Calculated properties

thermal ALD of Mo on an Mo(110) substrate with sequential MoCp2Cl2 and CH3CH(CH3)OH exposures, MoCp2Cl2 first, doses: 10 Pa for 2 s then 100 Pa for 10 s, with 5 s purges; a mean-field microkinetic model on RPBE//rev-vdW-DF2 (worse than guessing on published processes) (remark: this model missed its lab check; the precursor already loosens a ligand as it lands; the model has no sink for the precursor's carbon, so any that stays limits growth; no growth of Mo, with solid C favoured; that may be false, as this functional puts deposition too far uphill); net Mo growth per cycle (100 °C): 0.00 atoms/nm²; net Mo growth per cycle (200 °C): 0.00 atoms/nm²; net Mo growth per cycle (300 °C): 0.00 atoms/nm²; net Mo growth per cycle (400 °C): 0.00 atoms/nm²